| Crystal | Theory | Remark | Result |
|---|---|---|---|
| graphite-type C (0001) covered by Ru (0001) | r2SCAN+rVV10 | this method failed its lab check | work of separation 0.90 J m⁻²; work of adhesion (capped at twice the metal surface energy) 0.90 J m⁻²; contact angle θ 136 ° |
| ThRh3 (100) with a LuMg (100) overlayer | r2SCAN+rVV10 | - | work of separation 5.13 J m⁻²; shortest film–substrate distance 2.51 Å; Φ(LuMg) − Φ(ThRh3) -1.67 eV |
| CuS2 (100) with a NbIr (100) overlayer | r2SCAN+rVV10 | - | work of separation 4.13 J m⁻²; shortest film–substrate distance 2.28 Å; Φ(NbIr) − Φ(CuS2) -1.55 eV |
| ScNbO4 (010) with a trigonal GeO2 (10-11) overlayer | r2SCAN+rVV10 | - | work of separation 0.87 J m⁻²; shortest film–substrate distance 1.86 Å; dipole potential step across the interface 1.03 eV |
| InSe (0001) (P6_3/mmc) with a BAs (111)B overlayer | r2SCAN+rVV10 | - | work of separation 0.23 J m⁻²; shortest film–substrate distance 3.48 Å |
| Pnnm RuSb2(010) on R-3m Bi2Te2Se(0001) | r2SCAN+rVV10 | - | work of separation 0.30 J m⁻²; shortest film–substrate distance 3.19 Å; dipole potential step across the interface 0.14 eV |
| C2/m CuAl(001) on P-3m1 HfSe2(0001) | r2SCAN+rVV10 | this method failed a lab check: work of separation | work of separation 0.81 J m⁻² |
| Pnnm RuSb2(010) on P21/c Ba2TiO4(001) | r2SCAN+rVV10 | - | work of separation 0.55 J m⁻²; shortest film–substrate distance 2.00 Å; dipole potential step across the interface 2.05 eV |
| CuMnAs (001) with a HoAs (100) overlayer | r2SCAN+rVV10 | - | work of separation 2.14 J m⁻²; shortest film–substrate distance 2.47 Å; Φ(HoAs) − Φ(CuMnAs) -0.58 eV |
| two-layer InTe slab | r2SCAN+rVV10 | this method failed a lab check: work of separation | work of separation 0.23 J m⁻² |
| Ta2Si (112) covered by Os (0001) | r2SCAN+rVV10 | - | work of separation 5.22 J m⁻²; work of adhesion (capped at twice the metal surface energy) 5.22 J m⁻²; contact angle θ 64 °; vertical distance across the interface 1.97 Å |
| cubic La2O3 (110) with an InGaAs2 (112) [zincblende (110)] overlayer | r2SCAN+rVV10 | - | work of separation 1.20 J m⁻²; shortest film–substrate distance 1.91 Å; dipole potential step across the interface 2.81 eV |
| Ba2ZnN2 (001) with a LaPb3 (110) overlayer | r2SCAN+rVV10 | this method failed a lab check: work of separation | work of separation 0.99 J m⁻² |
| PdS2 (001) with a Ba3V2O8 (01-12) overlayer | r2SCAN+rVV10 | - | work of separation 0.33 J m⁻²; shortest film–substrate distance 2.77 Å; dipole potential step across the interface -0.42 eV |
| AgInO2 (01-12) with a LaP (100) overlayer | r2SCAN+rVV10 | - | work of separation 1.06 J m⁻²; shortest film–substrate distance 2.31 Å; dipole potential step across the interface -0.72 eV |
| perovskite CaSnO3 (100) with a TmIn3 (110) overlayer | r2SCAN+rVV10 | this method failed a lab check: work of separation | work of separation 2.23 J m⁻² |
| CoPt (101) with a Nb2AlC (0001) overlayer | r2SCAN+rVV10 | - | work of separation 5.19 J m⁻²; shortest film–substrate distance 2.48 Å; Φ(Nb2AlC) − Φ(CoPt) -0.25 eV |
| Fm-3m SrTe(100) on P63/mmc MoSe2(0001) | r2SCAN+rVV10 | - | work of separation 0.33 J m⁻²; shortest film–substrate distance 3.52 Å; dipole potential step across the interface -0.20 eV |
| YOF (0001) with a Bi2OS2 (001) overlayer | r2SCAN+rVV10 | - | work of separation 0.31 J m⁻²; shortest film–substrate distance 3.03 Å; dipole potential step across the interface -0.01 eV |
| hexagonal BN (0001) with a TaSb2 (20-1) overlayer | r2SCAN+rVV10 | this method failed a lab check: work of separation | work of separation 0.34 J m⁻² |
| MoO3 (100) covered by Pt3Sn (111) | r2SCAN+rVV10 | this method failed a lab check: a work of adhesion's change between two substrates | work of separation 0.64 J m⁻²; work of adhesion (capped at twice the metal surface energy) 0.64 J m⁻²; contact angle θ 129 ° |
| AlN (10-10) with an Al4CO4 (110) overlayer | r2SCAN+rVV10 | - | work of separation 1.64 J m⁻²; shortest film–substrate distance 1.83 Å; dipole potential step across the interface 0.69 eV |
| RhF3 (10-14) with an In2O3 (110) overlayer | r2SCAN+rVV10 | - | work of separation 2.64 J m⁻²; shortest film–substrate distance 1.92 Å; dipole potential step across the interface -2.36 eV |
| P42/mnm RuO2(100) on P63/mmc MoS2(0001) | r2SCAN+rVV10 | this method failed a lab check: work of separation | work of separation 0.30 J m⁻² |